Simulation summary

- a-SiO2 (4.1 OH/nm²), dicarbonyl(cyclopentadienyl)(ethyl)ruthenium adsorbed on a full inhibitor layer of (dimethylamino)trimethylsilane (bound by SiMe3(NMe2) + H* → SiC3H9* + C2H7N; 2.8 per nm²), less one molecule per cell,, A = 1.45 nm² per cell: transition-state theory on HSE06-D3(BJ)//r2SCAN+rVV10 (remark: not checked against measurements; one patch of a glass that a learned potential made; the slab has a lower form; with estimated vibrations) Arrhenius activation energy of molecular desorption (250 °C) 0.69 eV, log10 of the rate constant of molecular desorption in s⁻¹ (150 °C) 9.6, log10 of the rate constant of molecular desorption in s⁻¹ (250 °C) 11.2, log10 of the rate constant of molecular desorption in s⁻¹ (350 °C) 12.3